DFT results

Al-terminated θ-CuAl2(001) surface with one Al atom at 2.3 Å depth replaced by C, C relaxes off the site by r2SCAN+rVV10 on rescaled rev-vdW-DF2 geometries (remark: the same calculation in rev-vdW-DF2 missed its lab check on pure metals; a whole plane shifted sideways, so it may depend on the slab's size; metastable, as a structure with a displaced host atom lies lower) => ΔE_sub for C replacing Al, with μ(C) = E(CH4, gas) − 2 E(H2, gas) and μ(Al) = E(solid Al) per atom 3.74 eV, energy of segregation from the corresponding site 4.7 Å deep to this site (negative if favorable) -0.01 eV
glassy InGaZnO4, O atom (bonded to 1 Ga and 3 Zn; 2.48 Å from the defect) at an O vacancy holding two H (charge 0; as two H on metals; the missing O was bonded to 3 In and 1 Ga; nearest metals Ga at 1.7 Å, In at 2.1 Å, In at 2.3 Å, In at 2.6 Å and Zn at 3.4 Å) by LAK on r2SCAN geometries (remark: such values missed their lab check; a learned potential made the glass) => electric quadrupole coupling constant C_Q of the O-17 nucleus -3.58 MHz
TiN(001)/a-HfO2/TiN(001) stack, Hf atom (bonded to 7 O at 2.07 to 2.38 Å and 1 N at 2.61 Å; 2.7 Å into the amorphous HfO2 from the electrode's outer plane) in a stack by r2SCAN ΔSCF (remark: atoms' shifts narrowly missed their lab check; one small model of the interface; the stack has a lower, rebuilt form; a final state screened by an electron from the metal, up to 1 eV under the poorly screened one; the oxide's binding energies are probably too high) => Fermi-referenced Hf 4f binding energy of the solid minus the vacuum-referenced value for HfF4 gas -8.01 eV
fluorinated bixbyite In2O3(111), with 3.4 bridging F per nm², after adsorbing 3.4 HF per nm², 1.78 nm² cell by r2SCAN+rVV10 (remark: a rebuilt layer, which a real surface needn't reach; from a provisional projection) => mean back-bond ICOHP before the modification step for surface indium that takes up 1 added F (only bonds to fluorine and oxygen that remain intact) -3.48 eV, average ICOHP per intact back bond to F or O on the modified surface, for surface In coordinated by 1 added F -3.37 eV
breakup of surface-bound SiH2I into surface-bound SiHI and H fragments on (021)-oriented, Si-terminated C49 TiSi2 (crystal axes chosen so that a < c < b) by harmonic transition-state theory on rev-vdW-DF2 (remark: this method missed its lab check on barriers) => log10 kf(200 °C) in s⁻¹ 10.6, log10 kf(300 °C) in s⁻¹ 11.0, log10 kf(400 °C) in s⁻¹ 11.4, log10 of the reverse rate constant in s⁻¹ at 300 °C, per site at unit coverages 8.8
the reaction MoNI2* → MoI2* + N* on Mo/N-terminated β-Mo2N(001) by harmonic transition-state theory on optB88-vdW//rev-vdW-DF2 (remark: the same calculation in rev-vdW-DF2 missed its lab check on barriers; the program warned about an electronic state; only an estimate, as no saddle converged) => log10 of the reverse rate constant in s⁻¹ at 300 °C, per site at unit coverages 2.6
the gas-phase dissociative ionization e⁻ + CF2=CH → CF2C⁺ + H + 2 e⁻, parent molecule: 2,2-difluorovinyl radical by PBE0-D3(BJ)//ωB97X-D3(BJ) (remark: not checked against measurements) => minimum energy thermochemically required for the reaction at 0 K 15.22 eV
β-Si3N4 [P63/m], As on N's site, on the N site with 3 Si neighbours at a mean 1.74 Å, net spin 1 μB at charge +1 and 0 μB at charge 0, in a metastable form at charge +1 by DD-r2SCAN (remark: one charge is never the lowest (negative U); such values missed their lab check) => relaxation energy in charge state +1, from the equilibrium geometry of charge state 0 1.01 eV, dimensionless Huang–Rhys coupling constant S for the defect relaxing in charge state +1 from its charge 0 geometry 21, energy of the effective phonon mode at charge +1, 1D configuration coordinate for the +1/0 transition 42 meV, relaxation energy in charge state 0, from the equilibrium geometry of charge state +1 1.55 eV, dimensionless Huang–Rhys coupling constant S for the defect relaxing in charge state 0 from its charge +1 geometry 29, energy of the effective phonon mode at charge 0, 1D configuration coordinate for the +1/0 transition 48 meV
gaseous Al(N(CH3)2)2(hfac), hfac: hexafluoroacetylacetonate by PBE0-D3(BJ) => electric dipole moment 1.03 D, energy of the highest occupied molecular orbital (HOMO) -5.92 eV, calculated HOMO–LUMO separation 2.52 eV, zero-point energy (ZPE) 611.7 kJ/mol, Sm° (T = 298 K) 650 J/(mol K)
a-SiO2 (4.1 OH/nm²), reaction O-H* + WCl5 → O-WCl4* + HCl at a full inhibitor layer of bis(dimethylamino)dimethylsilane (bound by SiMe2(NMe2)2 + H* → SiC4H12N* + C2H7N; 2.1 per nm²), 1.45 nm² cell by r2SCAN+rVV10 (remark: an unconfirmed saddle; one patch of a glass that a learned potential made; the slab has a lower form) => Bader charge of the reacting W atom at the transition state 2.40 e, Bader charge of the reacting Cl atom at the transition state -0.29 e
the reaction Mo((CH3)3CN)2(N(CH3)2)2(g) + 3/2 CH3OH(g) → Mo(s) + 4 HCN(g) + 3/2 CO(g) + 8 CH4(g) by ωB97M-V with measured sublimation enthalpies (remark: this method missed its lab check) => ΔH_298K for the reaction 1.26 eV
alpha-phase Al2O3 with a clean exposed (0001) plane, ordered monolayer of the phosphonic acid C11H23O3P (R-PO(OH)2 → RPO3H* + H*, R = undec-10-enyl, H* on a surface anion), 3.41 molecules per nm², 2 per cell by r2SCAN+rVV10 on rev-vdW-DF2 geometries (remark: not checked against measurements; protons moved, so the layer isn't quite the equation's product; includes a rearrangement of the surface) => energy change per molecule on reaction of the gas with the uncoated surface (negative if energy is released) -4.53 eV